Computed values

| Crystal | Symmetry | Case | Theory | Remark | Result |
|---|---|---|---|---|---|
| bare α-Al2O3(0001) | - | band of the antisymmetric N-C stretch of CH3 bonded to N (the higher in wavenumber of 2 such; one mode per cell) at the reacting site after the step SiMe2(NMe2)2 → SiMe2(NMe2)* + NMe2*, 1.4 nm² cell | rev-vdW-DF2 | such values missed their lab check in r2SCAN+rVV10; other bonds also changed, which the equation doesn't show; the product may have lower forms | harmonic vibrational frequency 1165 cm^-1 |
| bare GaN(10-10) | - | ordered monolayer of the thiol C6H6S (R-SH → RS* + H*, R = phenyl, H* on a surface anion), 2.43 molecules per nm², 2 per cell | BEEF-vdW on rev-vdW-DF2 geometries | not checked against measurements | monolayer formation energy per molecule from the uncoated substrate and the vapor (negative values favorable) -2.75 eV |
| F on O's site in amorphous Ga2O3 | - | at an O site originally bonded to Ga at 1.85 Å, Ga at 1.85 Å, Ga at 1.96 Å | HISS | a learned potential made the glass; not checked against measurements; one site in one model | Fermi level, counted upwards from the conduction band minimum, at which the ion takes two electrons and parts into a neutral O vacancy and a distant ion (charge +1) -0.37 eV |
| zinc-blende AsGa | - | Se–H defect pair (Se_As–H_i), charge +1, spin 1/2, about C3v symmetry, nucleus: Se with 1 H at 1.76 Å and 3 Ga at 2.52 to 2.53 Å, part of the defect and with the most spin | DD-PBE0 on HSE06 geometries | this charge is never the stable one; the isotropic part lacks core polarization | isotropic part of the ⁷⁷Se hyperfine interaction 256 MHz; axial part b of the ⁷⁷Se hyperfine interaction (A∥ = a_iso + 2b) 188 MHz |
| zinc-blende AlAs | F-43m | P on As's site, neutral | HSE06 (partly with r2SCAN force constants) + T-matrix | not checked against measurements | lowest frequency of resonant phonon scattering, identified from phase shifts, sharp or broad 4.4 THz |
| a-GaZnO (Ga:Zn = 1:5) | - | Zn atom (bonded to 4 O at 1.96 to 2.04 Å) (the lower in coupling of 2 such), defect-free, quenched sample 5 | r2SCAN with semicore states | such values missed their lab check; a learned potential made the glass | ⁶⁷Zn quadrupolar coupling constant C_Q 26.7 MHz |
| the product complex of the gas-phase ligand exchange WHCl4 + AlH3 → WH2Cl3 + AlH2Cl | - | doublet | r2SCAN-D4//ωB97X-D3(BJ) (ωB97X-V for some structures) | not checked against measurements; strong spin-orbit coupling is left out | H − H(separated reactants) at 298 K -228.9 kJ/mol |
| V_N near the SiO2/GaN(1-100) interface | - | 6.2 Å into the GaN from interface 1, total charge +2, reaction: H in the N vacancy → the vacancy + H on a nearby anion | r²SCAN | one path at one site in one model; a higher saddle may be missing; only H's modes are counted; not checked against measurements | vibrational zero-point term in the forward activation barrier for ¹H 0.006 eV; zero-point correction to the forward migration or reaction barrier for ²H 0.004 eV; ZPE correction to the reverse activation energy (H) -0.146 eV; zero-point contribution to the barrier of the back reaction with deuterium -0.104 eV; zero-point energy contribution to ΔE of reaction, with hydrogen 0.152 eV; ZPE correction to the reaction energy (D) 0.108 eV |
| wurtzite AlN | P63mc | Ge on Al's site next to Mg on Al's site, charge -1, spin 1/2, about C1 symmetry, nucleus: N with 3 Al at 1.87 to 1.89 Å and 1 Ge at 1.99 Å, 1.99 Å from the atom with the most spin | HSE06 | this charge is never the stable one | site-projected net spin of p character (PAW sphere) 0.084 electrons |
| InGaZnO4 (amorphous, quench rate = 270 K/ps) | - | H atom (neighbours Ga at 1.68 Å (which has 4 O), Zn at 1.79 Å (4 O); nearest O at 2.38 and 2.46 Å) at an O vacancy with one H 2.3 Å away (charge -1; as H on metal; the missing O was bonded to 2 In and 2 Zn; the metals nearest to the vacant site are Zn at 1.6 Å, In at 1.8 Å, Zn at 1.9 Å, In at 2.3 Å and Ga at 3.4 Å) | r²SCAN | such values missed their lab check, which had only other elements; a learned potential made the glass; it may ionize in a larger cell; metals trap two of the electrons, and in HSE06 such forms are almost never as stable as charge +1 | ²H C_Q 0.068 MHz; asymmetry η_Q of the quadrupole coupling tensor 0.09 |
| intermediate along the protonolysis pathway MoO(NH2)3Cl(g) + NH3(g) → MoO(NH2)4(g) + HCl(g) | - | singlet, whose only reacting bonds are the old H-N and the new Mo-N, off the path | PBE0-D3(BJ)//ωB97X-D3(BJ) | not checked against measurements | H − H(separated reactants) at 298 K 16.9 kJ/mol |
| reaction Hf(CH3O)(MeCp)2(CH3)* → Hf(CH3O)(MeCp)2* + CH3* on Hf/N-terminated HfN(100) | - | - | harmonic transition-state theory on RPBE//rev-vdW-DF2 | DFT didn't follow the whole path; the reactant is unbound in this method, so this means little | log10 of the forward rate coefficient in s⁻¹ at 200 °C 1.6; log10 of the forward rate coefficient in s⁻¹ at 300 °C 3.4; log10 of the forward rate coefficient in s⁻¹ at 400 °C 4.7 |
| a free-standing (111) film of 6 cation layers cut from polar orthorhombic (Pca21) Hf0.5Zr0.5O2 | - | polar axis c, Hf and Zr in alternate planes, with 1 × (OH⁻ added on the positive face and H⁺ added on the negative face), doped with 2 Gd for Hf and 1 O vacancy per 45 Å² cell, dopants in the outermost cation layer at the polarization's positive face | LDA on r2SCAN+rVV10 geometries | not checked against measurements; includes a lasting rearrangement of the host; sensitive to the arrangement of H | change in E_vac(positive polar face) − E_vac(negative polar face) due to doping -0.90 eV |
| NTi | Fm-3m, no. 225 | brittle cleavage along a (100) sheet of Ni solutes occupying Ti lattice sites, 2.79 Ni per nm² or 1 per 4 primitive cells of the plane, neutral cell, cut between atomic planes 2.12 Å apart, with Ti and N outermost on both sides | RPBE on rescaled r2SCAN geometries | not checked against measurements | change in rigid work of separation per Ni atom relative to the pure crystal -0.15 eV; ideal cleavage strength (rigid separation, estimated at the opening where the r2SCAN stress peaks) 25.4 GPa; relative shift of the maximum traction from the pure-crystal value, estimated at the opening of maximum traction in r2SCAN -5.5 % |
| non-crystalline In–Ga–Zn oxide with [In]:[Ga]:[Zn] = 4:1:1 | - | O atom (bonded to 3 In; 3.78 Å from the defect) at interstitial H (charge -1; as H on metal; nearest metals Ga at 1.6 Å, In at 2.8 Å, In at 3.1 Å, In at 3.3 Å and Ga at 3.3 Å) | r²SCAN | not checked against measurements; a learned potential made the glass; usually not the lowest form at this charge; without the cell's charged background, about 0.2 eV higher per unit of positive charge; with the core hole its sign may differ | initial-state oxygen 1s core-electron binding energy minus its mean value in the film without defects -0.66 eV; O 1s binding energy shift in the initial-state approximation, relative to the same atom without the defect -0.09 eV |
| a single Pd adatom on bare RuAl(110) | - | - | r2SCAN+rVV10 | this method missed its lab check on barriers; the program warned about an electronic state; the slab's magnetism may be an artefact | E_a for hopping along the fast-diffusion direction 0.503 eV |
| regular Hf atom (as a self-trapping site) near the interface of amorphous HfO2 on amorphous In3GaZn2O8 | - | 4.0 Å into the amorphous HfO2 from interface 2, at a site bonded to 5 O, Fermi level at the VBM of amorphous In3GaZn2O8 | r²SCAN | one site in one model; not checked against measurements | ΔE_f for charge 0 relative to the neutral site as built 0.00 eV |
| the reaction Al(N(CH3)2)3Cl* → Al(N(CH3)2)2Cl* + N(CH3)2* on Al-terminated Ni2Al3(10-11) | - | - | harmonic transition-state theory on r2SCAN+rVV10//rev-vdW-DF2 | the same calculation in rev-vdW-DF2 missed its lab check on barriers | log10 of the forward rate coefficient in s⁻¹ at 200 °C 7.5; log10 of the forward rate coefficient in s⁻¹ at 300 °C 8.5; log10 of the forward rate coefficient in s⁻¹ at 400 °C 9.3; log10(k_rev/s⁻¹) at 300 °C, per site at unit coverages -0.9 |
| MgO | Fm-3m | B on Mg's site next to Ti on Mg's site, charge 0, spin 3/2, about C1 symmetry, nucleus: O with 1 B at 1.51 Å, 4 Mg at 2.03 to 2.43 Å and 1 Ti at 2.26 Å, 2.26 Å from the atom with the most spin | HSE06 | a state with opposed spins is lower; the ground state is unsure | site-projected net spin of p character (PAW sphere) 0.027 electrons |
| Ta2C | P-3m1 | O trapped at a vacancy of Ta | RPBE on rescaled r2SCAN geometries | not checked against measurements | log10 of the vacancy concentration per host atom required to trap 50% of the O at 100 °C -21.5; log10 of the vacancy concentration per host atom required to trap 50% of the O at 400 °C -12.3; log10 of the vacancy concentration per host atom required to trap 50% of the O at 800 °C -8.1 |
| CuAu-I ordered As2GaIn | P-4m2, no. 115 | Ru on the Ga site, net spin 0 μB at charge +1 and 1 μB at charge 0 | r²SCAN | one charge would lose its carrier to a band | mass-weighted lattice relaxation ΔQ between the +1 and 0 charge states 2.88 amu^½ Å; largest single-atom relaxation between charge states +1 and 0 0.12 Å |
| reaction ScCp2Cl* + SiCl3* → ScCp2* + SiCl4* on Sc/Si-terminated ScSi(010) (axes c < a < b) | - | - | RPBE//rev-vdW-DF2 | the path's real top is probably higher; only an estimate, as no saddle converged; a reactant or product has no intact minimum | E_a relative to separately adsorbed reactants 1.64 eV |
| Cu2O | Pn-3m, no. 224 | Mn at an interstitial site | r²SCAN | a lower state may be missing | no. of unpaired e⁻ (charge +2) 5; Mn site-projected magnetic moment inside the PAW augmentation sphere, defect charge +2 4.31 μ_B |
| Zr_Pt in free-standing monolayer 1T-PtSe2 | - | - | r2SCAN+rVV10 | - | stable charge state at midgap Fermi level 0.00 e |